Formula; Symmetry; Functional; Result; expt.
ordered In0.25Ga0.75Sb; P-43m; GW (G₀W₀@HSE06); calculated band gap 0.6 eV; In0.25Ga0.75Sb (alloy, F-43m): band gap 0.5 eV (polycrystal, 300 K, electrical and optical)
LiTl2TaS4; C2; r2SCAN+rVV10; "mean Bader basin volume (Li) 4.1 Å³; mean Bader basin volume (Tl) 30.0 Å³; mean Bader basin volume (Ta) 14.5 Å³; mean Bader basin volume (S) 32.4 Å³"; -
Ni6GaSe2 (nickel gallium selenide); I4mm; r2SCAN meta-GGA; "field gradient Vzz (Ga) -1.28 ×10²¹ V/m²; field gradient's asymmetry (Ga) 0.01; quadrupole coupling size (Ga) 5.30 MHz; highest NQR line (Ga) 2.65 MHz"; -
MnMoF5 (manganese molybdenum fluoride); C2/c; HSE06 hybrid DFT; calculated band gap 3.6 eV; -